Computed values

zirconium disilicide in Cmcm, point defect Reᵢ by r2SCAN -> Re Bader charge -1.79 e, local magnetic moment on Re 0 Bohr magnetons, relaxation volume 21.3 Å^3, shortest Re-Si interatomic distance 2.32 angstrom, shortest Re-Zr interatomic distance 2.92 angstrom
an extra Re atom in amorphous TaB2, relaxed from the largest voids, mean over sites by r2SCAN (remark: a learned potential made the glass) -> q_Bader(Re) at the lowest-barrier saddle point -0.11 e, Bader volume of Re at the saddle point of the lowest-barrier hop 15.4 Å^3, Re magnetic moment at the saddle point of the easiest hop 0 Bohr magnetons, nearest-neighbor distance of Re at the saddle point of the lowest-barrier hop 2.07 angstrom